Simulation summary

Calculations on ZrPCl in P-4m2 (at 1 GPa) with DFT (LDA) yield an average electron effective mass of 0.17 mₑ. Calculations on GeSi4C4Sn in R3m (+0.8% biaxial strain in the (0001) plane) with SevenNet-0 (machine-learned potential) yield a cell volume per atom of 14 Å³ per atom. Calculations on SnSe in Cmcm, No. 63 (-1% uniaxial strain along [100]) with rVV10 yield a lowest zone-center optical phonon frequency (negative if imaginary) of -57.91 cm-1. With DFT-PBE, we obtain for In2AlAsSb2 in Imm2, No. 44 (at 4.5 GPa) a theoretical lowest direct bandgap of 0.260 eV. With DFT-PBEsol, we obtain for MgZn2O3 in Cm, No. 8 a formation enthalpy of -1.9 eV atom⁻¹. Calculations on NbInS2 in P-6m2, No. 187 with DFT-r2SCAN (remark: doubtful: it includes the strain energy of another functional's geometry) yield a formation enthalpy of -1.1 eV atom⁻¹. Calculations on GeSiO4 in Cmmm, No. 65 (+0.75% uniaxial strain along [100]) with DFT-PBEsol (remark: without LO-TO splitting) yield a highest phonon wavenumber at q = 0 (without LO–TO splitting) of 865 cm-1. With DFT-PBE, we obtain for KAuBrI in R3m, No. 160 (at 1.5 GPa) a density of 5.626 g/cm3, a mean nearest-neighbor separation of 2.916 angstrom and a mean distance d_avg of the 6 nearest atoms from the Au site of 3.205 angstrom. Calculations on Ge3S2Se in P-3m1, No. 164 with DFT-PBEsol yield a polycrystalline shear modulus in the Voigt-Reuss-Hill approximation of 51.70 GPa, a Hill-averaged Young's modulus of 124.5 GPa, a c11 of 135.1 GPa, a c12 of 28.64 GPa, a c13 of 47.19 GPa and a c33 of 115.8 GPa. Calculations on a 2D slab of Mo2S3Te with DFT-r2SCAN (remark: doubtful) yield a valence band maximum below the vacuum level of 5.1 eV. With MACE-MPA-0 (machine-learned potential), we obtain for LaSc2N3 in P-3m1, No. 164 a polycrystalline shear modulus in the Voigt-Reuss-Hill approximation of 106.7 GPa, a Hill-averaged Young's modulus of 263.4 GPa, a c11 of 290.1 GPa, a c12 of 88.26 GPa, a c13 of 96.49 GPa and a c33 of 355.0 GPa. Calculations on InGa3Al2P6 in P-4m2, No. 115 with DFT-PBEsol yield a cell volume per atom of 21 Å³ per atom. With PET-MAD-S 1.6 (machine-learned potential), we obtain for TiNbAlC in P-6m2 (+1% uniaxial strain along [0001]) a lowest zone-center optical phonon frequency (negative if imaginary) of 91.26 cm-1. With DFT-PBE, we obtain for NiVTe4 in P2_1/m, No. 11 (+2.4% uniaxial strain along [010]) a theoretical band gap Eg of 0.0 eV. Calculations on Sn2SSe in R-3m with DFT (LDA) yield a polycrystalline shear modulus in the Voigt-Reuss-Hill approximation of 34.72 GPa, a Hill-averaged Young's modulus of 87.64 GPa, a c11 of 106.1 GPa, a c12 of 31.08 GPa, a c13 of 47.79 GPa and a c33 of 87.36 GPa. With r2SCAN+rVV10, we obtain for B2S3 in R-3c, No. 167 a theoretical band gap Eg of 1.5 eV. Experiment gives B2S3 (phase not stated) a band gap of 3.7 eV.